First-principles data

crystal  case  functional  Nb–O distance to the 6 nearest O neighbors [angstrom]  spring constant along the Nb–O axis for each of the 6 nearest O atoms [eV/Å²]
MgO (magnesium oxide)  Nb replacing Mg, in the q = +3 charge state  DFT-HSE06  1.98  7.6